DFT results

With HSE06 hybrid DFT, we obtain for TiNbGaAl (Pmmm, #47) (biaxial ε∥ = -2%, (100) plane) a lowest Γ-point phonon frequency excluding acoustic modes (imaginary reported as negative) of 164.2 cm⁻¹.

Calculations on K2PbHfTe4 (P2/m, #10) (at a pressure of 0.5 GPa) with HSE06 hybrid DFT yield a lowest Γ-point phonon frequency excluding acoustic modes (imaginary reported as negative) of 37.51 cm⁻¹.

With SevenNet-l3i5 (machine-learned potential), we obtain for ScAgCuSn (F-43m, #216) a lowest Γ-point phonon frequency excluding acoustic modes (imaginary reported as negative) of 103.0 cm⁻¹.

Calculations on Al2PAs (R3m, #160) with GFN1-xTB (tight binding) yield a lowest Γ-point phonon frequency excluding acoustic modes (imaginary reported as negative) of 66.73 cm⁻¹.